Calculated properties

PBE run on CaLaScO4 in I4mm finished: volume per atom = 14.3 Å³ per atom
PBE run on Ni₄AgCuSn₂ in P4/mmm, No. 123, biaxially strained by -2% in the (100) plane finished: unit cell dimension c = 6.228 Å, mass density = 9.641 g cm⁻³, avg. NN distance r_NN = 2.565 Å, minimum distance from Ni to its nearest neighbors = 2.538 Å, distance from Ni to its farthest first-shell neighbor = 3.288 Å, ε_zz (z normal to the (100) plane) = 1.868 %
PBEsol run on ordered Sn₀.₅Ge₀.₅O₂ in Cmmm, No. 65, biaxially strained by +1.5% in the (001) plane finished: total energy per atom referenced to zero strain = 4.434 meV atom⁻¹, average of the two in-plane principal stresses (tension taken as positive) = 4.616 GPa
PBEsol run on NbO in Pm3̄m, No. 221, biaxially strained by +1% in the (001) plane finished: mass density = 7.250 g cm⁻³, avg. NN distance r_NN = 2.097 Å, minimum distance from Nb to its nearest neighbors = 2.088 Å, distance from Nb to its farthest first-shell neighbor = 2.117 Å, ε_zz (z normal to the (001) plane) = -0.365 % [experimental value: unstrained NbO (Pm-3m): density = 7.3 g/cm³ (X-ray)]
GW (G₀W₀@PBE) run on thortveitite (Sc₂Si₂O₇) finished: theoretical smallest direct gap = 7.369 eV
HSE06@PBE run on ordered Mg₀.₅Cd₀.₅S₀.₂₅Se₀.₂₅Te₀.₅ in Pmm2, No. 25, biaxially strained by -1% in the (001) plane finished: theoretical bandgap = 1.84 eV
PET-MAD-S 1.6 (machine-learned potential) run on TiSn3S7Te in R3m finished: elastic constant C44 = 26.65 GPa
r2SCAN run on Co₄NiSn₁₀ in I4/mmm, No. 139 (remark: doubtful: it includes the strain energy of another functional's geometry) finished: heat of formation = -0.02 eV atom⁻¹